Calculated properties

Task: estimate the PBEsol result for Pt5NiSnSi2 in I-4m2.
Answer: average volume per atom 16 A^3/atom